Simulation summary

gaseous CF2CFCF2CF2; ωB97M-V//ωB97X-D3(BJ) (remark: not checked against measurements); adiabatic EA 2.01 eV
gaseous MoI, name: molybdenum monoiodide; CCSD(T)//ωB97X-D3(BJ) (remark: not checked against measurements); adiabatic EA 1.49 eV
gaseous Al(iPr)Cl2, name: dichloro(isopropyl)aluminium; PBE0-D3(BJ)//ωB97X-D3(BJ) (remark: not checked against measurements); adiabatic EA 0.98 eV; negative-ion vertical detachment energy 2.00 eV
gaseous AcOMe, name: methyl acetate; r2SCAN-D4//ωB97X-D3(BJ) (remark: not checked against measurements; the ion is at best metastable); adiabatic electron affinity for forming the anion as weakly bound fragments -0.15 eV; E(neutral) − E(anion) at the optimised anion geometry (weakly bound fragments) 3.51 eV
gaseous Hacnac, name: 4-methylamino-3-penten-2-one; ωB97M-V//ωB97X-D3(BJ) (remark: more diffuse functions might bind the anion more; the ion is at best metastable; a dipole-bound anion wouldn't show in this basis); adiabatic EA -0.43 eV
gaseous NH2CH2CH2NH; ωB97M-V//ωB97X-D3(BJ) (remark: not checked against measurements); adiabatic EA 0.79 eV
gaseous HfF4(OMe2), name: (dimethyl ether)tetrafluorohafnium; PBE0-D3(BJ)//ωB97X-D3(BJ) (remark: not checked against measurements; the ion is at best metastable; a dipole-bound anion wouldn't show in this basis); adiabatic EA -0.30 eV
gaseous AlMeCl2, name: dichloro(methyl)aluminium; PBE0-D3(BJ)//ωB97X-D3(BJ) (remark: not checked against measurements); adiabatic EA 0.89 eV; negative-ion vertical detachment energy 1.98 eV
gaseous Ni(Me-amd), name: (N,N'-dimethylacetamidinato)nickel; ωB97M-V//ωB97X-D3(BJ) (remark: not checked against measurements; spin-contaminated; lacks the spin-orbit correction); adiabatic electron affinity (anion optimises to a rearranged structure) 0.44 eV
gaseous SiCpF, name: (cyclopentadienyl)fluorosilicon; CCSD(T)//ωB97X-D3(BJ) (remark: not checked against measurements; the ion is at best metastable); adiabatic electron affinity (anion optimises to a rearranged structure) 0.13 eV; anion VDE (rearranged anion structure) 0.88 eV
gaseous Li, name: lithium atom; ωB97M-V//ωB97X-D3(BJ) (remark: not checked against measurements); adiabatic EA 0.47 eV
gaseous C4H2, name: butadiyne; B2GP-PLYP-D3(BJ)//ωB97X-D3(BJ) (remark: the ion is at best metastable); adiabatic EA -0.38 eV
gaseous MoMe3, name: trimethylmolybdenum; CCSD(T)//ωB97X-D3(BJ) (remark: not checked against measurements; a ground state's spin is unsure); adiabatic EA 0.45 eV; negative-ion vertical detachment energy 1.31 eV
gaseous SiF(OSiMe3), name: fluoro(trimethylsiloxo)silicon; ωB97M-V//ωB97X-D3(BJ) (remark: not checked against measurements); adiabatic EA 0.00 eV
gaseous SiHF2I, name: difluoroiodosilane; B2GP-PLYP-D3(BJ)//ωB97X-D3(BJ) (remark: not checked against measurements); adiabatic EA 0.43 eV; negative-ion vertical detachment energy 2.42 eV
gaseous Si2HCl5, name: pentachlorodisilane; PBE0-D3(BJ)//ωB97X-D3(BJ) (remark: this method's mean absolute error is over its lab check's limit); adiabatic EA 1.18 eV